Calculated properties

Q: What does r²SCAN+rVV10 give for amorphous TiO<sub>2</sub>-Bi<sub>2</sub>O<sub>3</sub>-Nb<sub>2</sub>O<sub>5</sub> (23.2 mol% Bi<sub>2</sub>O<sub>3</sub> and 17.6 mol% Nb<sub>2</sub>O<sub>5</sub>, balance TiO<sub>2</sub>) (remark: a learned potential made the glass)?
A: The harmonic lattice specific heat C<sub>V</sub> at 500 K is 0.459 J/(g K) and the harmonic lattice specific heat C<sub>V</sub> at 600 K is 0.474 J/(g K).

Q: What does r2SCAN meta-GGA give for Fe<sub>71</sub>Zr<sub>14</sub>Co<sub>9</sub>Si<sub>6</sub> glass (remark: a learned potential made the glass; some cells are partly ordered)?
A: The harmonic lattice specific heat C<sub>V</sub> at 500 K is 0.407 J/(g K) and the harmonic lattice specific heat C<sub>V</sub> at 600 K is 0.411 J/(g K).

Task: estimate the r²SCAN+rVV10 result for amorphous Si<sub>0.53</sub>B<sub>0.47</sub>O<sub>1.18</sub>N<sub>0.39</sub> (remark: a learned potential made the glass; the cells have voids).
Answer: harmonic lattice specific heat C<sub>V</sub> at 500 K 1.07 J/(g K) and harmonic lattice specific heat C<sub>V</sub> at 600 K 1.15 J/(g K)

Q: What does r2SCAN meta-GGA give for Co<sub>58</sub>Nb<sub>16</sub>Si<sub>16</sub>B<sub>10</sub> glass (remark: a learned potential made the glass)?
A: The harmonic lattice specific heat C<sub>V</sub> at 100 K is 0.209 J/(g K), the harmonic lattice specific heat C<sub>V</sub> at 150 K is 0.296 J/(g K), the harmonic lattice specific heat C<sub>V</sub> at 200 K is 0.348 J/(g K), the harmonic lattice specific heat C<sub>V</sub> at 250 K is 0.379 J/(g K), the harmonic lattice specific heat C<sub>V</sub> at 300 K is 0.399 J/(g K) and the harmonic lattice specific heat C<sub>V</sub> at 400 K is 0.422 J/(g K).

Task: estimate the r2SCAN meta-GGA result for Cu<sub>0.75</sub>Y<sub>0.25</sub> glass (remark: a learned potential made the glass).
Answer: harmonic lattice specific heat C<sub>V</sub> at 500 K 0.351 J/(g K) and harmonic lattice specific heat C<sub>V</sub> at 600 K 0.353 J/(g K)

Q: What does r²SCAN+rVV10 give for amorphous SiO<sub>2</sub>-B<sub>2</sub>O<sub>3</sub>-P<sub>2</sub>O<sub>5</sub> (15.9 mol% B<sub>2</sub>O<sub>3</sub> and 11.5 mol% P<sub>2</sub>O<sub>5</sub>, balance SiO<sub>2</sub>) (remark: a learned potential made the glass)?
A: The harmonic lattice specific heat C<sub>V</sub> at 100 K is 0.281 J/(g K), the harmonic lattice specific heat C<sub>V</sub> at 150 K is 0.429 J/(g K), the harmonic lattice specific heat C<sub>V</sub> at 200 K is 0.557 J/(g K), the harmonic lattice specific heat C<sub>V</sub> at 250 K is 0.665 J/(g K), the harmonic lattice specific heat C<sub>V</sub> at 300 K is 0.758 J/(g K) and the harmonic lattice specific heat C<sub>V</sub> at 400 K is 0.905 J/(g K).

Task: estimate the r²SCAN+rVV10 result for amorphous Sb60As5Se35 (remark: a learned potential made the glass).
Answer: harmonic lattice specific heat C<sub>V</sub> at 500 K 0.236 J/(g K) and harmonic lattice specific heat C<sub>V</sub> at 600 K 0.237 J/(g K)

Q: What does r²SCAN+rVV10 give for amorphous ZnO-SiO<sub>2</sub> (26 mol% SiO<sub>2</sub>, balance ZnO) (remark: a learned potential made the glass)?
A: The harmonic lattice specific heat C<sub>V</sub> at 100 K is 0.249 J/(g K), the harmonic lattice specific heat C<sub>V</sub> at 150 K is 0.353 J/(g K), the harmonic lattice specific heat C<sub>V</sub> at 200 K is 0.434 J/(g K), the harmonic lattice specific heat C<sub>V</sub> at 250 K is 0.495 J/(g K), the harmonic lattice specific heat C<sub>V</sub> at 300 K is 0.543 J/(g K) and the harmonic lattice specific heat C<sub>V</sub> at 400 K is 0.607 J/(g K).